Computed values

| Formula | System | Functional | Remark | Result |
|---|---|---|---|---|
| Mn on the Si sublattice at the Σ5 (310)[001] symmetric tilt GB of NiSi₂ with the fluorite structure | substitutional at the most compressed Si site, one solute per 0.92 nm² | r²SCAN | not checked against measurements | solute segregation energy, referenced to a substitutional site in bulk NiSi₂ (negative values favour segregation) 0.59 eV |
| S substituting for Ni at the coincidence interface of Si-terminated NiSi₂(111) with Si-terminated 3C-SiC(111) | A = 1.13 nm² per solute, coincidence lattice of 9:13 surface meshes, azimuthal rotation 13.9°, SiC strained by 2.9% and 2.9% | r²SCAN | not checked against measurements; an idealized interface, with no sites tried inside the SiC; the solute relaxes over 1 Å off that site | ΔE_seg for the lowest-energy segregation site, bulk NiSi₂ substitutional reference (negative = attractive) -2.07 eV |